{"compound": "a-In–Ga–Zn–O with cation ratio In:Ga:Zn = 2:1:3", "system": "In atom (with a share of the trapped electrons; neighbours O at 2.08, 2.21, 2.26, 2.28 and 2.37 Å; nearest metal Ga at 2.80 Å; 1.86 Å from the defect) at an O vacancy (charge 0; the missing O was bonded to 1 In, 1 Ga and 2 Zn; nearest metals Ga at 1.7 Å, In at 1.9 Å, Zn at 2.0 Å, Zn at 2.6 Å and Ga at 2.8 Å)", "method": "r2SCAN meta-GGA", "remark": "a learned potential made the glass; it may ionize in a larger cell", "increase in s-electron count within the atomic sphere relative to the same atom without the defect": 0.07}